wurtzite AlN in P63mc, Cr on Al's site, charge 0, spin 3/2, about Cs symmetry, nucleus: Al with 4 N at 1.85 to 1.90 Å, 3.15 Å from the atom with the most spin, mean of 2 alike
functional: PBEsol on HSE06 geometries
remark: the isotropic part lacks core polarization
isotropic ²⁷Al hyperfine coupling a: 6.87 MHz
axial ²⁷Al hyperfine coupling b (A∥ = a + 2b): 0.55 MHz